First-principles data

LaRhP (I41md) (-0.8% uniaxial strain along [110]) was studied in HSE06 hybrid DFT, where its D(E) averaged from about 0.2 eV below to about 0.2 eV above E_F equals 0.393 states/eV per atom, its strain energy E_s equals 0.467 meV per atom and its uniaxial normal stress (compression negative) equals -0.997 GPa.